With r²SCAN, we obtain for ilmenite-type magnesium metasilicate (-1.5% biaxial strain in the (0001) plane) a theoretical band gap of 7.4 eV. When unstrained MgSiO3 (enstatite, Pbca) is measured, the band gap is 8.8 eV (300 K, normal-incidence specular reflectance). Calculations on orthorhombic CuHg3S4 (space group #25) (-1% biaxial strain in the (010) plane) with PBE yield a density of states within about 0.2 eV of the Fermi level of 0.390 states/eV per atom. Calculations on trigonal ScLuO3 (space group #156) (at 10 GPa) with GW (G0W0@PBE) (remark: doubtful: the result may have an error that comes from the set-up or the analysis) yield a theoretical smallest direct gap of 4.433 eV. Calculations on tetragonal Zr4CAs4 (space group #139) (-1.2% biaxial strain in the (001) plane) with PBEsol yield a strain normal to the (001) plane of 1.823 %. Calculations on Si6CSn5 (space group Cm) with PBE yield an energy of formation of 0.3 eV/atom. With r²SCAN, we obtain for trigonal KAlSnO4 (space group #159) a mean electron mass of 0.48 m_e. With PBEsol, we obtain for ilmenite (TiFeO3) (+1% uniaxial strain along [0001]) a net moment of 0.8 μB/atom. Calculations on delta-titanium mononitride with LDA (VWN) yield a density of states within about 0.2 eV of the Fermi level of 0.404 states/eV per atom. Calculations on 2H-carborundum (space group #186) (started as wurtzite) with PET-MAD-S 1.6 (machine-learned potential) yield an energy of formation of -0.3 eV/atom. In experiments on SiC (phase not stated), the formation enthalpy is -66.2 kJ/mol (298 K). Calculations on monoclinic NbWTi2O8 (space group #6) with LDA yield an energy of formation of -3.0 eV/atom. Calculations on hexagonal Zr6BSnSi (space group #189) with LDA (remark: doubtful) yield a density of states within about 0.4 eV of the Fermi level of 0.744 states/eV per atom. Calculations on PbZnTe2 (space group R-3m) with SevenNet-l3i5 (machine-learned potential) yield a volume of 29 Å³/atom. Calculations on trigonal Ga2AlN3 (space group #156) (P3m1 order with 17% unlike pairs) with PET-OMat-S (machine-learned potential) yield a volume of 11 Å³/atom. With RPBE, we obtain for triclinic Mg4Hf2SiGeN8 (space group #1) a hole mass (harmonic mean over directions) of 2.615 m_e. Calculations on an atomically thin sheet of Hf2S3Se with GLLB-SC yield a hole mass (harmonic mean over directions) of 0.270 m_e. Calculations on tetragonal YAlN2 (space group #123) with GW (G0W0@PBE) yield a theoretical band gap of 0.8 eV.